Simulation summary

When HNO3 adsorbed on hydroxylated α-Al2O3(0001), with 15.3 bridging OH per nm² (coverage 0.73 per nm², intact) is calculated with HSE06-D3//r²SCAN+rVV10 (remark: not checked against measurements), the adsorption energy (negative if bound) is -1.05 eV.
When Ge(100)-(2×1) with one H on each dimer atom and adsorbed CHF3 (coverage 0.78 per nm², intact) is calculated with RPBE-D3//r²SCAN+rVV10 (remark: not checked against measurements), the adsorption energy (negative if bound) is -0.13 eV.
When H2O on hydroxylated α-quartz SiO2(0001) with 9.7 geminal (Q2) silanols per nm² (coverage 0.70 per nm², intact) is calculated with CCSD(T)-corrected RPA+rSE//r²SCAN+rVV10 (remark: this method missed its lab check), the adsorption energy (negative if bound) is -0.45 eV.
We ran CCSD(T)-corrected RPA+rSE//r²SCAN+rVV10 on aniline adsorbed on bare β-Si3N4(0001) (coverage 0.67 per nm², intact) (remark: not checked against measurements; the surface is metastable, as it has a lower form) and found that its adsorption energy (negative if bound) is -4.31 eV.
We ran rev-vdW-DF2 on SiMe3(NHSiMe3) adsorbed on bare Cu(111) (coverage 0.67 per nm², intact) (remark: the same calculation in r2SCAN+rVV10 missed its lab check) and found that its adsorption energy (negative if bound) is -0.61 eV.
When Si-terminated PtSi(011) slab (axes b < a < c) carrying adsorbed PtF5 is calculated with r²SCAN+rVV10//rev-vdW-DF2 (remark: the same calculation in rev-vdW-DF2 missed its lab check; some starts fell apart, so it may be short-lived), the adsorption energy (negative if bound) is -7.06 eV and the formation energy (against Pt(s), HF(g) and H2(g)) is 0.94 eV.
When NH3 adsorbed on fluorinated hexagonal La2O3(0001), with 15.0 F per nm² (coverage 0.83 per nm², intact) is calculated with r²SCAN+rVV10 (remark: not checked against measurements; one of several forms of this termination; the surface is metastable, as it has a lower form), the adsorption energy (negative if bound) is -0.93 eV.
When ZrCl4/r-TiO2(110) (clean) (coverage 0.87 per nm², intact) is calculated with r²SCAN+rVV10 (remark: not checked against measurements; depends on the slab's thickness; at best metastable, as a reacted form is lower in r2SCAN+rVV10), the adsorption energy (negative if bound) is -2.27 eV.
We ran r²SCAN+rVV10//rev-vdW-DF2 on AlCl2I adsorbed on Al-terminated θ-CuAl2(001) (remark: the same calculation in rev-vdW-DF2 missed its lab check) and found that its adsorption energy (negative if bound) is -1.96 eV and its formation energy (against Al(s), HCl(g), HI(g) and H2(g)) is -4.98 eV.
We ran r²SCAN+rVV10 on GaEt3 adsorbed on bare Si(100), with buckled dimers (p(2×2)) (coverage 0.85 per nm², intact) (remark: this method missed its lab check; at best metastable, as a reacted form is lower in r2SCAN+rVV10) and found that its adsorption energy (negative if bound) is -1.38 eV.
We ran rev-vdW-DF2 on the SiCl2 adsorbate on the silicon-terminated (111) face of CoSi2 already covered by 16.1 additional silicon atoms per square nanometer (1.12 nm² cell) (remark: this method missed its lab check on clean surfaces) and found that its adsorption energy (negative if bound) is -1.71 eV and its change in adsorption energy from the clean surface (positive if weaker) is 0.55 eV.
When BuSH adsorbed on diamond(100)-(2×1), with one H on each dimer atom (coverage 0.99 per nm², intact) is calculated with r²SCAN+rVV10 (remark: not checked against measurements), the adsorption energy (negative if bound) is -0.47 eV.
When Sn(NMe2)4 adsorbed on a free monolayer of MoS2, with one top S in 16 missing (coverage 0.72 per nm², intact) is calculated with HSE06-D3//r²SCAN+rVV10 (remark: not checked against measurements), the adsorption energy (negative if bound) is -1.12 eV.
When PH3(ads) on Mo3Si(110) with Si termination is calculated with optB88-vdW//rev-vdW-DF2 (remark: the same calculation in rev-vdW-DF2 missed its lab check), the adsorption energy (negative if bound) is -1.31 eV.
We ran r²SCAN+rVV10//rev-vdW-DF2 on HF on Co/Si-terminated CoSi(100) (remark: the same calculation in rev-vdW-DF2 missed its lab check; the slab's lower magnetic state isn't used) and found that its adsorption energy (negative if bound) is -0.40 eV.
We ran ωB97M-V//r²SCAN+rVV10 on atomic Cl adsorbed on Si0.5Ge0.5(100), with OH on each dimer's Si and H on its Ge, on alternate sides of the row (coverage 0.82 per nm²) (remark: not checked against measurements; one random arrangement of the alloy; a bond of the surface opens) and found that its adsorption energy (negative if bound) is -2.29 eV and its adsorption energy (against half a free Cl2 molecule) is -1.04 eV.
When N2 on the (110) surface of molybdenum is calculated with r²SCAN+rVV10//rev-vdW-DF2 (remark: the same calculation in rev-vdW-DF2 missed its lab check), the adsorption energy (negative if bound) is -1.80 eV and the formation energy (against NH3(g) and H2(g)) is 0.19 eV.
When GeH4 adsorbed on OH-terminated amorphous HfO2 (6.7 OH nm⁻²) (coverage 0.84 per nm², intact) is calculated with ωB97M-V//r²SCAN+rVV10 (remark: not checked against measurements; one small patch, and a learned potential made the glass), the adsorption energy (negative if bound) is -0.46 eV.
We ran RPBE//rev-vdW-DF2 on cod adsorbed on Rh(111) (cod: 1,5-cyclooctadiene) (remark: the same calculation in rev-vdW-DF2 missed its lab check) and found that its adsorption energy (negative if bound) is 0.06 eV and its formation energy (against CH4(g) and H2(g)) is 9.35 eV.
When HCl(ads) on freestanding ML-MoSe2 (coverage 0.66 per nm², intact) is calculated with RPBE-D3//r²SCAN+rVV10 (remark: not checked against measurements), the adsorption energy (negative if bound) is -0.19 eV.
When (1,5-cyclooctadiene)(ethylcyclopentadienyl)iridium adsorbed on bare Ir(111) (coverage 0.63 per nm², intact) is calculated with rev-vdW-DF2 (remark: the same calculation in r2SCAN+rVV10 missed its lab check), the adsorption energy (negative if bound) is -1.25 eV.
When Hf(NMe2)4 adsorbed on fluorinated wurtzite ZnO(10-10), with 11.9 F per nm² (coverage 0.50 per nm², intact) is calculated with RPBE-D3//r²SCAN+rVV10 (remark: not checked against measurements; the surface is metastable, as it has a lower form; a bond of the surface opens), the adsorption energy (negative if bound) is -2.42 eV.
When acetic acid adsorbed on bare monoclinic ZrO2(-111) (coverage 0.75 per nm², intact) is calculated with RPA@PBEsol//r²SCAN+rVV10 (remark: not checked against measurements; at best metastable, as a reacted form is lower in r2SCAN+rVV10), the adsorption energy (negative if bound) is -1.44 eV.
When RuCpEt(CO)2 adsorbed on bare TiN(100) (coverage 0.86 per nm², intact) is calculated with vdW-DF2 (remark: the same calculation in r2SCAN+rVV10 missed its lab check), the adsorption energy (negative if bound) is -1.01 eV.